{"formula": "hafnium tantalum niobium carbide (Hf2Ta3Nb2C7)", "sg": "No. 166", "case": "Si at the C position (SiC) (next to 3 Nb and 3 Ta), 14.3% Si doping", "xc": "DFT-r2SCAN", "lattice parameter a [Å]": 3.179, "unit-cell edge length c [Å]": 59.34, "mean dopant-site bond length (CN = 6) [Å]": 2.801, "volumetric strain based on volume per atom [%]": 7.511}
{"formula": "intermetallic Ca2MgCu4Ga3", "sg": "No. 21", "case": "Au at the Cu position (AuCu) (site 2 of 3), on 1 of 12 sublattice sites", "xc": "DFT-r2SCAN", "lattice parameter a [Å]": 5.919, "b-axis lattice constant [Å]": 5.920, "unit-cell edge length c [Å]": 10.44, "mean dopant-site bond length (CN = 4) [Å]": 2.562, "volumetric strain based on volume per atom [%]": 1.233}
{"formula": "Al2CuNiPt2Ti2", "sg": "No. 115", "case": "Ga at the Ni position (GaNi), on 1 of 4 sublattice sites", "xc": "DFT-r2SCAN", "lattice parameter a [Å]": 4.331, "unit-cell edge length c [Å]": 6.085, "mean dopant-site bond length (CN = 8) [Å]": 2.701, "volumetric strain based on volume per atom [%]": 1.183}
{"formula": "manganese cobalt boride (Mn2CoB2)", "sg": "No. 65", "case": "Ni at the Mn position (NiMn), 12.5% Ni doping", "xc": "DFT-PBEsol", "lattice parameter a [Å]": 2.912, "b-axis lattice constant [Å]": 10.35, "unit-cell edge length c [Å]": 2.851, "mean dopant-site bond length (CN = 6) [Å]": 2.120, "volumetric strain based on volume per atom [%]": -0.209}
{"formula": "Mg3LaAl8", "sg": "P3m1", "xc": "DFT-r2SCAN", "remark": "doubtful: the k-mesh, or the interpolation on it, may be too coarse", "lattice parameter a [Å]": 5.556, "unit-cell edge length c [Å]": 8.762}
{"formula": "Sc5ZrRh4", "sg": "P4/mmm", "case": "Y substituting for Sc (site 1 of 3), 1 in 20", "xc": "DFT-r2SCAN", "lattice parameter a [Å]": 3.231, "unit-cell edge length c [Å]": 17.38, "mean dopant-site bond length (CN = 8) [Å]": 2.853, "volumetric strain based on volume per atom [%]": 0.988}
{"formula": "lead cadmium tin telluride (PbCdSn2Te4)", "sg": "No. 2", "case": "Sb at the Sn position (SbSn), on 1 of 8 sublattice sites", "xc": "DFT-r2SCAN", "remark": "doubtful: the cells may differ in a second way, such as a distortion that only some of them made, so their differences needn't come from the stated change", "lattice parameter a [Å]": 4.475, "b-axis lattice constant [Å]": 7.834, "unit-cell edge length c [Å]": 7.853, "mean dopant-site bond length (CN = 6) [Å]": 3.167, "volumetric strain based on volume per atom [%]": 1.443}
{"formula": "cobalt silicide (Co3Si7)", "sg": "No. 229", "case": "Ge at the Si position (GeSi) (4-fold site), 7.14% Ge doping", "xc": "DFT-HSE06", "lattice parameter a [Å]": 7.895, "mean dopant-site bond length (CN = 4) [Å]": 2.367, "volumetric strain based on volume per atom [%]": 1.007}
{"formula": "Nb2Na2Se3S", "sg": "No. 156", "xc": "DFT-HSE06", "lattice parameter a [Å]": 3.496, "unit-cell edge length c [Å]": 14.75}
{"formula": "ThSi2-type YSi2", "sg": "I41/amd", "case": "Sn substituting for Y, 1 in 10", "xc": "DFT-r2SCAN", "lattice parameter a [Å]": 4.013, "unit-cell edge length c [Å]": 14.40, "mean dopant-site bond length (CN = 12) [Å]": 3.102, "volumetric strain based on volume per atom [%]": 0.786}
{"formula": "strontium copper bismuth selenide (SrCuBiSe3)", "sg": "No. 2", "xc": "DFT-r2SCAN", "lattice parameter a [Å]": 4.129, "b-axis lattice constant [Å]": 8.775, "unit-cell edge length c [Å]": 9.021}
{"formula": "intermetallic Ca2Pd4InSn", "sg": "No. 164", "xc": "DFT-r2SCAN", "lattice parameter a [Å]": 4.581, "unit-cell edge length c [Å]": 9.079}
{"formula": "InCuSi2O6", "sg": "No. 146", "case": "B at the Si position (BSi) (site 1 of 2), on 1 of 8 sublattice sites", "xc": "DFT-r2SCAN", "lattice parameter a [Å]": 4.829, "unit-cell edge length c [Å]": 14.56, "mean dopant-site bond length (CN = 6) [Å]": 2.088, "volumetric strain based on volume per atom [%]": 0.264}
{"formula": "Sr2La4Sn3O2", "sg": "I4/mmm", "xc": "DFT-r2SCAN", "lattice parameter a [Å]": 5.006, "unit-cell edge length c [Å]": 26.43}
{"formula": "L12 NbRu3", "sg": "Pm-3m", "case": "Hf substituting for Nb, 1 in 8", "xc": "DFT-r2SCAN", "lattice parameter a [Å]": 3.878, "mean dopant-site bond length (CN = 12) [Å]": 2.781, "volumetric strain based on volume per atom [%]": 0.542}
{"formula": "In4S3Se3", "sg": "No. 8", "xc": "DFT-r2SCAN", "lattice parameter a [Å]": 13.42, "b-axis lattice constant [Å]": 4.071, "unit-cell edge length c [Å]": 11.49}